Computed values

We ran r2SCAN + SOC on hole carriers in cubic VFeRuAl (F-43m, no. 216) (remark: The undoped crystal's own electrons and holes change the coefficient by 10 μV/K or more up to 10²⁰ per cm³ at 300 K, up to 10²¹ at 600 K and up to 10²¹ at 900 K, and the second set's often at heavier doping and lower temperature too. Those values, of which some even have their sign reversed, hang on the overlap, and on giving electrons and holes the same relaxation time. HSE06 gives these bands a gap of 0.71 eV) and found that its absolute Seebeck coefficient S(T = 600 K) at doping level N = 1e+18 cm⁻³ is -8 μV K⁻¹, its absolute Seebeck coefficient S(T = 600 K) at doping level N = 1e+19 cm⁻³ is -7 μV K⁻¹, its absolute Seebeck coefficient S(T = 600 K) at doping level N = 1e+20 cm⁻³ is 7 μV K⁻¹ and its absolute Seebeck coefficient S(T = 600 K) at doping level N = 1e+21 cm⁻³ is 71 μV K⁻¹.
We ran hybrid DFT (HSE06) on tetragonal SrCaO2 (I4_1/amd, no. 141) and found that its ε_∞ is 3.36, its real part of the refractive index is 1.83, its Δn is 0.000, its below-bandgap Fresnel reflectance is 0.086 and its electronic part of the polarisability (α_el) is 6.52 Å³ per formula unit.